rev-vdW-DF2 run on (101) surface of α-cristobalite SiO2 with 4.9 Q³ silanols/nm², band of the Si-O stretch of OH bonded to Si (mixed with the motion of the slab's own bonds; one mode per cell) at the reacting site after the step O-H* + InMe3 → O-InMe2* + CH4, 1.6 nm² supercell (remark: not checked against measurements; the product may have lower forms) finished: IR band intensity per simulation cell (electric field along the surface normal) = 38 km/mol
r2SCAN+rVV10 run on bare α-Al2O3(0001), band of the C-H stretch of CH3 bonded to N (the 3rd highest in wavenumber of 3 such; 2 modes per cell) at the reacting site after the step SiMe3(NMe2) → SiMe3* + NMe2*, 1.4 nm² cell (remark: not checked against measurements; the product may have lower forms) finished: IR band intensity per simulation cell (electric field along the surface normal) = 2.8 km/mol
rev-vdW-DF2 run on bare Si(100), with buckled dimers (p(2×2)), band of the Mo-O stretch of O bonded to Mo (one mode per cell) at the reacting site after the step MoO2Cl2 → MoO2Cl* + Cl*, 1.2 nm² cell (remark: not checked against measurements; the product may have lower forms) finished: IR band intensity per simulation cell (electric field along the surface normal) = 68 km/mol
DFT (PBEsol) run on hydroxylated monoclinic HfO2(001), with 7.6 bridging OH per nm², band of the bend of OH bonded to two Hf (mixed with the bend of OH bonded to three Hf; the 4th highest in wavenumber of 5 such; one mode per cell) at the reacting site after the step O-H* + HfCl4 → O-HfCl3* + HCl, 1.1 nm² cell (remark: not checked against measurements; the product may have lower forms; less sure, as it couples to atoms that were held; rough, from few k-points) finished: in-plane infrared intensity Ix + Iy per cell = 54 km/mol
DFT (PBEsol) run on clean AlAs(110), band of the rock of CH3 bonded to C (the highest in wavenumber of 3 such; one mode per cell) at the reacting site after the step AsH2C(CH3)3(g) → AsHC(CH3)3* + H* (at two bonded surface atoms (bare Al and bare As)), 1.4 nm² cell (remark: not checked against measurements; the product may have lower forms; rough, from few k-points) finished: in-plane infrared intensity Ix + Iy per cell = 27 km/mol
DFT (PBEsol) run on AlN(10-10), with one NH2 on each top Al and one H on each top N, band of the bend of NH bonded to three Al (the 3rd highest in wavenumber of 3 such; 2 modes per cell) at the reacting site after the step N-H* + HfCl4 → N-HfCl3* + HCl, 0.9 nm² cell (remark: not checked against measurements; the product may have lower forms; rough, from few k-points) finished: in-plane infrared intensity Ix + Iy per cell = 360 km/mol
rev-vdW-DF2 run on hydrogen-terminated germanium (100)-(2×1) with one hydrogen atom at each end of every dimer, band of the antisymmetric C-H stretch of CH2 bonded to C and N (2 modes per cell) at the reacting site after the step Ge-H* + Hf(NEtMe)4 → Ge-Hf(NEtMe)3* + HNEtMe, 1.3 nm² supercell (remark: not checked against measurements; the product may have lower forms) finished: IR band intensity per simulation cell (electric field along the surface normal) = 18 km/mol
DFT (PBEsol) run on clean Si0.5Ge0.5(001)-2×1, band of the symmetric Ge-H stretch of GeH3 bonded to Si (one mode per cell) at the reacting site after the step GeH4(g) → GeH3* + H* (at the two atoms of one dimer (bare Si and bare Si)), 2.5 nm² cell (remark: not checked against measurements; the product may have lower forms) finished: IR band intensity per simulation cell (electric field along the surface normal) = 24 km/mol
r2SCAN+rVV10 run on β-Si3N4(0001) with surface densities of 6.0 nm⁻² for NH2 and 6.0 nm⁻² for NH, band of the C-H stretch of CH3 bonded to O (mixed with the antisymmetric C-H stretch of CH3 bonded to O; one mode per cell) at the reacting site after the step N-H* + Hf(OMe)4 → N-Hf(OMe)3* + MeOH, 1.5 nm² supercell (remark: not checked against measurements; the product may have lower forms) finished: IR band intensity per simulation cell (electric field along the surface normal) = 46 km/mol
rev-vdW-DF2 run on clean Si0.25Ge0.75(001)-2×1, band of the Si-Ge stretch of GeH3 bonded to Si (mixed with the motion of the slab's own bonds; one mode per cell) at the reacting site after the step GeH4(g) → GeH3* + H* (at the two atoms of one dimer (bare Si and bare Si)), 2.5 nm² supercell (remark: not checked against measurements; the product may have lower forms) finished: IR band intensity per simulation cell (electric field along the surface normal) = 0.1 km/mol
r2SCAN+rVV10 run on clean Si0.75Ge0.25(001)-2×1, band of the Si-Si stretch of SiH3 bonded to Si (mixed with the motion of the slab's own bonds; one mode per cell) at the reacting site after the step SiH4(g) → SiH3* + H* (at the two atoms of one dimer (bare Si and bare Si)), 2.4 nm² supercell (remark: not checked against measurements; this method's intensities are noisy on Si and Ge, and weak ones by twofold or more; the product may have lower forms) finished: IR band intensity per simulation cell (electric field along the surface normal) = 0.3 km/mol
r2SCAN+rVV10 run on amorphous Si2N2O slab bearing 1.7 NH2, 3.4 OH and 3.4 NH per square nanometer of surface, band of the antisymmetric N-H stretch of NH2 bonded to Si (2 modes per cell), 1.2 nm² supercell (remark: not checked against measurements; one small patch, and a learned potential made the glass) finished: IR band intensity per simulation cell (electric field along the surface normal) = 4.8 km/mol
DFT (PBEsol) run on GaN(0001), with OH on three in four of the top Ga atoms and H2O on the rest, band of the torsion of OH2 bonded to Ga (mixed with the torsion of OH bonded to Ga; the 3rd highest in wavenumber of 3 such; one mode per cell), 1.0 nm² cell (remark: not checked against measurements; the slab has an unscreened polarization field; rough, from few k-points) finished: in-plane infrared intensity Ix + Iy per cell = 120 km/mol
rev-vdW-DF2 run on OH-terminated 4H-SiC(0001) (one OH per surface Si atom), band of the antisymmetric C-H stretch of CH3 bonded to Si (6 modes per cell) at the reacting site after the step O-H* + SiMe3(NMe2) → O-SiMe3* + HNMe2, 1.0 nm² supercell (remark: not checked against measurements; an idealized termination; the product may have lower forms) finished: IR band intensity per simulation cell (electric field along the surface normal) = 15 km/mol